DFT results

* tetragonal NiRhTa$_4$ (I422): hybrid DFT (HSE06) elastic stiffness coefficient c$_{33}$ 425.4 GPa, elastic stiffness coefficient c$_{44}$ 93.49 GPa, Poisson's ratio (Voigt–Reuss–Hill average) 0.358, aggregate compressional wave velocity V$_P$ 4.728 km s⁻¹, S-wave velocity of the polycrystalline material 2.222 km s⁻¹, Θ$_D$ (elastic) 294.5 K
* tetragonal TlSrBa$_2$O (P4/mmm): hybrid DFT (HSE06) elastic stiffness coefficient c$_{33}$ 64.32 GPa, elastic stiffness coefficient c$_{44}$ 27.48 GPa, Poisson's ratio (Voigt–Reuss–Hill average) 0.239, aggregate compressional wave velocity V$_P$ 3.178 km s⁻¹, S-wave velocity of the polycrystalline material 1.862 km s⁻¹, Θ$_D$ (elastic) 194.0 K